Task: estimate the HSE06@PBE result for ordered ZnGa1.5Al0.5O4 [R-3m, #166] (shear strain of +5.4% between the [1-100] and [0001] directions).
Answer: theoretical band gap 4.59 eV

Task: estimate the HSE result for Zn3HgSe4 [Fmm2] (Amm2 order).
Answer: theoretical band gap 1.61 eV

Q: What does HSE give for ZrCrSb [Pnma, #62]?
A: The theoretical band gap is 0.00 eV.

Q: What does HSE12s give for MgErIr4 [F-43m, #216]?
A: The theoretical band gap is 0.00 eV.

Task: estimate the HSE result for Fe5Ni4Si3 [Imm2, #44] (Imm2-type order, 83% pairs of dissimilar atoms).
Answer: theoretical band gap 0.00 eV

Task: estimate the vdW-DF3-opt1 result for MoCu8 [I4/mmm, #139].
Answer: theoretical band gap 0.00 eV

Task: estimate the PBEsol+DMFT result for Fe8Co4GaGe3 [P-43m].
Answer: theoretical band gap 0.00 eV

Q: What does HSE give for ordered Cu2Sn0.5Ge0.5Te3 [Cm, #8]?
A: The theoretical band gap is 0.00 eV.

Q: What does HSE give for MgZn5S3Te3 [P3m1]?
A: The theoretical band gap is 1.17 eV.

Q: What does HSE give for LiTiRhGe [F-43m, #216] (with the lattice vectors of LiHfRhGe)?
A: The theoretical band gap is 1.75 eV.

Q: What does LDA give for beta-GaS (pressure: 4 GPa)?
A: The theoretical band gap is 1.12 eV.
As measured, GaS (P63/mmc) at ambient pressure has a band gap of 2.5 eV.

Q: What does HSE give for ordered AcY2O4I0.5Br0.5 [I4/mmm, #139]?
A: The theoretical band gap is 3.23 eV.